[PBEsol] Si: the Si(001) surface with 2 F added, structure 58cebb: relative energy (starting structure = 0) = -0.33 eV